Formula & Space group & Functional & ρ [g/cc] & ⟨d$_{NN}$⟩ [Å] & Lattice parameter a [Å] & Unit cell dimension c [Å] & Average nearest-neighbor distance at the 4-coordinate Sn site [Å] \\
\hline
ordered Sn$_{0.125}$Si$_{0.875}$ & P3m1 & DFT (PBEsol) & 3.037 & 2.382 & 3.913 & 13.00 & 2.524 \\